Calculated properties

PBEsol gives the band of the symmetric N-C stretch of CH3 bonded to N (mixed with the N-N stretch of NH bonded to Hf and N; one mode per cell) at the reacting site after the step O-HfCl3* + Me2NNH2 → O-HfCl2(NHNMe2)* + HCl (earlier: HfCl4 binds at O-H and loses Cl as HCl) on hydroxylated α-cristobalite SiO2(101) (single silanols, 4.9 OH/nm²) (slab model with a cell area of 1.6 nm²) (remark: the product may have lower forms) an average length of the bonds undergoing the stretching vibration of 1.465 Å.